## PtAu3Cu2Al10 (Amm2)
PET-MAD-S 1.6 (machine-learned potential) results
formation energy per atom: -0.22 eV/atom

## GaIn3Lu4 (P4/mmm, No. 123)
DFT (r2SCAN) results
average DOS within approximately ±0.2 eV of the Fermi level: 0.635 states/eV per atom

## K2N2Ti (P-3m1, No. 164)
PET-OMat-S (machine-learned potential) results
V/N: 19.0 Å³/atom

## FePt5V2 (Cmmm, No. 65)
DFT (r2SCAN) results
remark: doubtful: it includes the strain energy of another functional's geometry
formation energy per atom: -0.52 eV/atom

## Zn2SiO4 (I-42d)
r2SCANh results
calculated minimum vertical band gap: 4.375 eV
observed: Zn2SiO4 (willemite, R-3): band gap = 5.4 eV

## molybdenum diphosphide (C2/m, No. 12)
optB86b-vdW results
remark: doubtful: it includes the strain energy of another functional's geometry
formation energy per atom: -0.53 eV/atom

## AlB4N5 (I-4, No. 82), -1.5% uniaxial strain along [001]
GFN1-xTB (tight binding) results
directional harmonic mean hole mass ⟨1/mh*⟩⁻¹: 0.933 mₑ
strain energy: 2.110 meV atom⁻¹
applied uniaxial stress (σ > 0 for tension): -6.506 GPa

## I4ORbV (C2/m, No. 12)
optB88-vdW results
calculated VBM–CBM gap: 0.00 eV

## Ca3CoMn2P6Ru3 (F222, No. 22)
DFT (r2SCAN) results
average DOS within approximately ±0.4 eV of the Fermi level: 0.516 states/eV per atom

## V4Si2CN (P-3m1)
DFT (PBEsol) results
average DOS within approximately ±0.2 eV of the Fermi level: 0.740 states/eV per atom
GH: 116.4 GPa
modulus of elasticity (Hill average): 297.0 GPa
C11: 324.2 GPa
C12: 138.7 GPa
C13: 179.6 GPa

## Au2GeS2Se2Sr (P2_12_12, No. 18), P21212 order with 54% unlike pairs
DFT (PBEsol) results
conduction-band effective mass: 0.55 mₑ

## YbIn2O4 (C2/m), +4.5% shear strain between [0001] and [1-100]
hybrid DFT (HSE06) results
remark: 4f levels left out
calculated VBM–CBM gap: 1.91 eV